## W (Pm-3n, no. 223), aluminum on a lattice site (Al_W), the lowest of the inequivalent sites
RPBE on r2SCAN geometries results
remark: not checked against measurements
E_sol(Al) vs. bulk Al: 0.16 eV

## corundum (Al2O3), hydrogen interstitial neighboring a substitutional nitrogen impurity at the oxygen site (H_i–N_O), charge -1, spin 1/2, about C1 symmetry, nucleus: O with 4 Al at 1.86 to 1.97 Å and 1 H at 2.02 Å, 2.02 Å from the atom with the most spin
r2SCAN on HSE06 geometries results
remark: this charge is never the stable one; in a test radical the isotropic part was over 25% off the all-electron value
¹⁷O isotropic hyperfine coupling constant: -44.1 MHz
axial component of the ¹⁷O hyperfine tensor, (A∥ − A_iso)/2: -9.66 MHz

## initially bare rutile TiO2(110), after replacing 5.2 O per nm² by 2 Br each, 1.15 nm² cell
r2SCAN+rVV10 results
remark: a rebuilt layer, which a real surface needn't reach; sensitive to the slab's thickness
mean QTAIM (Bader) atomic charge of added Br bonded to 2 Ti: -0.54 e
d_Br-Ti (avg.), added Br bound to 2 Ti: 2.629 Å

## InGaZnO4 in the amorphous phase, O atom (bonded to 2 In and 1 Ga; 3.65 Å from the defect) at interstitial H (charge +1; as a hydroxyl; nearest metals Ga at 2.5 Å, In at 2.6 Å, In at 2.8 Å, Zn at 2.8 Å and Ga at 2.8 Å)
LAK on r2SCAN geometries results
remark: such values missed their lab check; a learned potential made the glass
¹⁷O C_Q: 4.71 MHz